Computed values

r²SCAN predicts that an O atom (bonded to 2 In, 1 Ga and 1 Zn; 2.87 Å from the defect) at an O vacancy holding two H (charge 0; as two H on metals; the missing O was bonded to 2 In and 1 Ga; nearest metals Ga at 1.9 Å, In at 2.0 Å, In at 2.5 Å, Zn at 3.1 Å and Ga at 3.4 Å) in melt-quenched amorphous InGaZnO$_{4}$ (quench rate 3 K/ps) (remark: such values missed their lab check; a learned potential made the glass; the sign means little, as η is near 1) has a C_Q(¹⁷O) of 2.39 MHz and an asymmetry η$_{Q}$ of the quadrupole coupling tensor of 0.90.